CaPd6Bi (space group P4/mmm, no. 123), Ti replacing Ca (Ti_Ca), 1 out of 4 by r2SCAN meta-GGA (remark: doubtful) -> substitutional energy -0.44 eV